Simulation summary

When a neutral Pt vacancy in O6 Pt1 Ra2 Sc1 (space group Fm-3m) (relative to the pure elements, supercell of 40 atoms) is calculated with PBEsol, the E_f is 7.97 eV.
We ran HSE06 on a Sc-on-Ga substitution in alpha-gallia (1-in-16 replacement) and found that its theoretical widest gap in the density of states around E_F is 4.762 eV and its theoretical electronic gap between occupied and empty levels is 4.762 eV. Experiment gives undoped Ga2O3 (α, corundum, R-3c) a band gap of 5.1 eV.
When Al1 Ba1 Ge1 (space group P-6m2) is calculated with r2SCAN, the DOS near E_F (about ±0.4 eV) is 0.468 states/eV per atom.
When a neutral Ni-on-Nb antisite defect (14-fold site) in Nb3 Ni2 (space group I4/mmm) (25-atom host supercell, Nb-rich regime) is calculated with PBEsol, the E_f is 0.38 eV.
We ran PBEsol+DMFT on an Al-on-Ge substitution in C2 Cr4 Ge1 In1 (space group P-6m2) (1-in-4 replacement) and found that its highest long-lived on-site d-electron moment in the paramagnetic (PM) phase is 0.624 Bohr magnetons and its largest unscreened (instantaneous) d-shell local moment is 2.064 Bohr magnetons.
We ran PBEsol on a neutral C vacancy (next to 1 Mo, 4 Ti and 1 V) in C4 Mo1 Ti6 V1 (space group R3m) (supercell of 24 atoms) and found that its DOS near E_F (about ±0.4 eV) is 0.791 states/eV per atom.
We ran HSE06 on In2 Ir1 Rh1 (space group Fm-3m) and found that its theoretical electronic band gap is 0.00 eV.
When the (010) As4 B2 Ga1 In1 surface (space group P1) (9.2 Å thick film) is calculated with PBEsol, the γ_surf is 0.58 J/m².
When the (110) surface of VTiSi4 (space group F222) (4.0 Å film) is calculated with PBEsol+DMFT, the highest long-lived on-site d-electron moment in the paramagnetic (PM) phase is 0.375 Bohr magnetons, the largest unscreened (instantaneous) d-shell local moment is 1.941 Bohr magnetons and the mass enhancement m*/m is 1.262.
When a neutral In-on-Mg antisite defect in Ge1 In2 Mg1 O6 (space group R3) (relative to the pure elements, supercell of 40 atoms) is calculated with LDA (remark: doubtful: it includes the strain energy of another functional's geometry), the E_f is 3.93 eV.
When the (001) calcium fluorotitanate surface (space group Fm-3m) (16.5 Å thick film) is calculated with r2SCAN, the EA is 4.66 eV.
When the (001) surface of PdNi2Sn4 (space group C2/m) (10.1 Å film) is calculated with r2SCAN+rVV10, the DOS near E_F (about ±0.2 eV) is 0.537 states/eV per atom.
When the (110) surface of Ge3Si (space group I-42d) (4.0 Å film, hydrogen-capped) is calculated with r2SCAN, the valence band maximum below the vacuum level is 5.08 eV.
When Ba substituting for Y in beta-Y2Si2O7 (space group C2/m) (1 in 6) is calculated with HSE06, the theoretical widest gap in the density of states around E_F is 5.898 eV, the theoretical electronic gap between occupied and empty levels is 0.352 eV, the total magnetization of the cell is 1 Bohr magnetons and the maximum local spin moment is 0.281 Bohr magnetons.
We ran BLYP on the (101) surface of Co2CuAl3 (space group P4/mmm) (13.4 Å film) and found that its work function Φ is 3.85 eV.
We ran r2SCAN+D3(BJ) on WMoSe2Te2 (space group C2/m) and found that its formation energy from the elements is -0.41 eV per atom.
When the (001) surface of CaMg4Ag2 (space group P42/mnm) (6.8 Å film) is calculated with r2SCAN-L (remark: doubtful: it includes the strain energy of another functional's geometry), the γ_surf is 0.81 J/m².
We ran r2SCAN on the (10-10) Hf2AlC MAX phase surface (14.0 Å thick film) and found that its work function Φ is 3.87 eV.
We ran r2SCAN on an Ag-on-Pt substitution in B2 Ca1 Pd1 Pt6 Sr2 (space group C2/m) (1-in-18 replacement) and found that its ΔE_sub is 1.53 eV.
We ran r2SCAN on a Si-on-C substitution in C1 Se1 Ti1 Zr1 (space group P63mc) (1-in-8 replacement) and found that its DOS near E_F (about ±0.4 eV) is 0.315 states/eV per atom.
When SmMn6Ge6 (space group P6/mmm) is calculated with PBEsol+DMFT, the highest long-lived on-site d-electron moment in the paramagnetic (PM) phase is 1.737 Bohr magnetons and the largest unscreened (instantaneous) d-shell local moment is 2.522 Bohr magnetons.
When a neutral Bi vacancy in Bi1 Ca2 I1 (space group R-3m) (supercell of 28 atoms) is calculated with HSE06, the theoretical widest gap in the density of states around E_F is 1.232 eV and the theoretical electronic gap between occupied and empty levels is 0.000 eV.
We ran PBEsol on Ge1 Ir1 Sr2 (space group Amm2) and found that its DOS near E_F (about ±0.4 eV) is 0.607 states/eV per atom.
When the (110) Te1 Y5 surface (space group P4/mmm) (5.4 Å thick film) is calculated with PET-OMat-S (machine-learned potential), the γ_surf is 0.66 J/m².